Simulation summary

formula	space group	system	functional	result
CoAl7	Fm-3m	on the lattice of CoPd7	DFT (r2SCAN)	density of electronic states g(E) within roughly 0.2 eV on either side of the Fermi level 0.509 states/eV per atom; largest atomic spin magnetic moment 0.238 μ_B
intermetallic SrMgIn2Al	I-4m2, #119	-	r²SCAN+SOC	density of electronic states g(E) within roughly 0.2 eV on either side of the Fermi level 0.240 states/eV per atom
In4GeS3	I4/mmm, #139	[100] axis strained uniaxially by +1%	hybrid DFT (HSE06)	density of electronic states g(E) within roughly 0.2 eV on either side of the Fermi level 0.227 states/eV per atom; energy relative to the unstrained structure 0.646 meV per atom; stress along the uniaxial loading direction (positive for tension) 0.871 GPa
indium gallium sulfide (InGaS2)	I4/mcm, #140	-	PBEsol+D3	density of electronic states g(E) within roughly 0.2 eV on either side of the Fermi level 0.081 states/eV per atom
intermetallic CaAg2In	P4/mmm, #123	-	DFT (LDA)	density of electronic states g(E) within roughly 0.2 eV on either side of the Fermi level 0.446 states/eV per atom
ZrAu	Cmcm	-	hybrid DFT (HSE06)	density of electronic states g(E) within roughly 0.2 eV on either side of the Fermi level 0.771 states/eV per atom; mean Fermi velocity ⟨vF⟩ 3.010 10⁵ m/s
AlB2-type tantalum diboride	P6/mmm, #191	+1.2% equibiaxial strain in (10-10)	DFT (PBEsol)	density of electronic states g(E) within roughly 0.2 eV on either side of the Fermi level 0.350 states/eV per atom; mean Fermi velocity ⟨vF⟩ 8.552 10⁵ m/s; energy relative to the unstrained structure 5.248 meV per atom; mean in-plane normal stress in the tension-positive convention 7.738 GPa
magnesium yttrium palladium silicide (Mg3Y3PdSi2)	P-62m, #189	-	GAM	density of electronic states g(E) within roughly 0.2 eV on either side of the Fermi level 0.393 states/eV per atom
Al3Sc2Au2Zn	P-4m2	-	OFR2	density of electronic states g(E) within roughly 0.2 eV on either side of the Fermi level 0.375 states/eV per atom
intermetallic ScLiZnAl	F-43m, #216	-	hybrid DFT (HSE06)	density of electronic states g(E) within roughly 0.2 eV on either side of the Fermi level 0.306 states/eV per atom; mean Fermi velocity ⟨vF⟩ 7.320 10⁵ m/s; VRH shear modulus G 49.45 GPa; Young's modulus (Voigt–Reuss–Hill average) 120.2 GPa; elastic stiffness constant C11 112.9 GPa; elastic stiffness constant C12 49.20 GPa
LaRu2AsP	I4mm	-	DFT (PBEsol)	density of electronic states g(E) within roughly 0.2 eV on either side of the Fermi level 0.510 states/eV per atom; VRH shear modulus G 67.70 GPa; Young's modulus (Voigt–Reuss–Hill average) 169.8 GPa; elastic stiffness constant C11 280.6 GPa; elastic stiffness constant C12 117.8 GPa; elastic stiffness constant C13 85.24 GPa
intermetallic SrMgZnAl	F-43m, #216	at 1.5 GPa	MS-B86bl	density of electronic states g(E) within roughly 0.2 eV on either side of the Fermi level 0.327 states/eV per atom; mean Fermi velocity ⟨vF⟩ 8.851 10⁵ m/s
Hf4NiZn	Cmmm	-	AM05	density of electronic states g(E) within roughly 0.2 eV on either side of the Fermi level 0.564 states/eV per atom
tungsten phosphide (WP4)	C2/c, #15	-	TM	density of electronic states g(E) within roughly 0.2 eV on either side of the Fermi level 0.099 states/eV per atom
intermetallic V3Cr5	P4/mmm, #123	-	AM05	density of electronic states g(E) within roughly 0.2 eV on either side of the Fermi level 0.602 states/eV per atom
Mg2Si (magnesium silicide)	P4/nmm, #129	-	hybrid DFT (HSE06)	density of electronic states g(E) within roughly 0.2 eV on either side of the Fermi level 0.215 states/eV per atom